Computed values

| Crystal | Space group | Case | Functional | Remark | Formation energy with the Fermi level at midgap [eV] |
|---|---|---|---|---|---|
| Sn7GeO16 | Immm | Cl_O, site 8l at 0 0.19 0.38, in the growth that favours it most | r²SCAN with HSE06 band edges | further charges may be stable | 1.04 |
| HfZr3O8 | I-42m | Hf_Zr, site 4d at 0 0.5 0.25, in the growth that favours it most | r²SCAN with HSE06 band edges | - | 0.06 |
| ZnInGaO4 | R3m | Nb_Zn, in the growth that favours it most | r²SCAN with HSE06 band edges | further charges may be stable | -2.63 |
| InAlSb2 | I-42d | Al_i, in the growth that favours it most | r²SCAN+rVV10 with HSE06 band edges | - | 1.92 |
| Na2HgO2 | I4/mmm | Li_Hg, in the growth that favours it most | r²SCAN with HSE06 band edges | further charges may be stable | 1.21 |
| BiSc(BO3)2 | R-3 | Pb on Bi's site, in the growth that favours it most | r²SCAN with HSE06 band edges | - | -0.38 |
| SrSnO3 | Imma | Sn_Sr, in the growth that favours it most | r²SCAN with HSE06 band edges | further charges may be stable; The perfect crystal gains by a distortion that a defect or a carrier set off in another calculation, so it is probably unstable at 0 K, and these numbers are for the undistorted form | -0.19 |
| BaW2TeO9 | P2_1 | Te_Ba, in the growth that favours it most | r²SCAN with HSE06 band edges | further charges may be stable | 0.85 |
| BaZn3V2O8(OH)2 | R-3m | Al_Zn, in the growth that favours it most | r²SCAN with HSE06 band edges | further charges may be stable; By its imaginary polar vibration the perfect crystal would distort at 0 K, and these numbers are for the undistorted form | -0.20 |
| ZnSnF6 | R-3 | Al_Sn, in the growth that favours it most | r²SCAN with HSE06 band edges | further charges may be stable | 0.69 |
| BaZn2(PO4)2 | P2_1/c | Mn_Zn, site 4e at 0.43 0.07 0.71, in the growth that favours it most | r²SCAN with HSE06 band edges | - | 0.14 |
| Ba2HfTiO6 | P4mm | Fe on Hf's site, in the growth that favours it most | r²SCAN with HSE06 band edges | - | 0.11 |
| Lu2WO6 | P212121 | Mn on W's site, in the growth that favours it most | r²SCAN with HSE06 band edges | - | 1.54 |
| pyrite-type SnO2 | - | Cl_O, in the growth that favours it most | r²SCAN with HSE06 band edges | further charges may be stable | 1.07 |
| B-type Sc2O3 | C2/m | Mg_Sc, site 4i at 0.47 0 0.18, in the growth that favours it most | r²SCAN with HSE06 band edges | - | -0.07 |
| CuNb13O33 | C2/m | Ti_Nb, site 4i at 0.29 0 0.87, in the growth that favours it most | r²SCAN with HSE06 band edges | further charges may be stable; By its imaginary polar vibration the perfect crystal would distort at 0 K, and these numbers are for the undistorted form | 0.43 |
| YOF | P2_1/c | V_F, in the growth that favours it most | r²SCAN with HSE06 band edges | further charges may be stable | -0.29 |
| BaTe4O9 | C2/c | vanadium-on-Te substitution, site 8f at 0.11 0.17 0.28, in the growth that favours it most | r²SCAN with HSE06 band edges | - | 1.26 |
| Ba3In2O6 | I4/mmm | In_i, in the growth that favours it most | r²SCAN with HSE06 band edges | further charges may be stable | -0.14 |
| wolframite-type InVO4 | - | Cl_O, site 4g at 0.25 0.12 0.61, in the growth that favours it most | r²SCAN with HSE06 band edges | further charges may be stable | 0.82 |
| SmOF | R-3m | F_O, in the growth that favours it most | r²SCAN with HSE06 band edges | - | -1.60 |
| tausonite (SrTiO3) | - | Fe_Sr, in the growth that favours it most | r²SCAN with HSE06 band edges | The perfect crystal gains by a distortion that a defect or a carrier set off in another calculation, so it is probably unstable at 0 K, and these numbers are for the undistorted form | 0.73 |
| SbPO4 | P21/m | Sn on Sb's site, in the growth that favours it most | r²SCAN+rVV10 with HSE06 band edges | - | 0.54 |
| Sr3WO6 | P21/c | Nb on W's site, in the growth that favours it most | r²SCAN with HSE06 band edges | further charges may be stable | 0.10 |
| BaLa2ZnO5 | I4/mcm | K_Ba, in the growth that favours it most | r²SCAN with HSE06 band edges | - | -0.59 |
| Ba3P6O6N8 | P-3 | La on Ba's site, site 1a at 0 0 0, in equilibrium with the phases into which the crystal would decompose | r²SCAN with HSE06 band edges | further charges may be stable | 1.47 |
| LaMg2NbN4 | Pmn2_1 | Nb_Mg, in the growth that favours it most | r²SCAN with HSE06 band edges | - | 0.57 |
| Hf7TiO16 | P1 | Dy_Hf, site 1a at 0.97 0.99 0.49, in the growth that favours it most | r²SCAN with HSE06 band edges | - | 0.38 |
| thortveitite-type Sc2Ge2O7 | - | Sb_Ge, in the growth that favours it most | r²SCAN with HSE06 band edges | The perfect crystal gains by a distortion that a defect or a carrier set off in another calculation, so it is probably unstable at 0 K, and these numbers are for the undistorted form | 0.96 |
| CsTa3O6(SeO3)2 | P-3m1 | Ba_Cs, in the growth that favours it most | r²SCAN with HSE06 band edges | further charges may be stable | 0.07 |
| Ti3GeO8 | C222 | Al_Ge, in the growth that favours it most | r²SCAN with HSE06 band edges | - | 0.52 |
| Ba4TiN4 | P-1 | Nb on Ti's site, in equilibrium with the phases into which the crystal would decompose | r²SCAN with HSE06 band edges | further charges may be stable | -0.35 |